Simulation summary

crystal  case  theory  remark  IP_vert [eV]  IE_ad [eV]
gaseous BMe2Ph  name: dimethyl(phenyl)borane  PBE0-D3(BJ)//ωB97X-D3(BJ)  not checked against measurements  9.10  8.62
gaseous Zr(OMe)3(OSiMe3)  name: trimethoxo(trimethylsiloxo)zirconium  ωB97M-V//ωB97X-D3(BJ)  not checked against measurements  9.69  8.78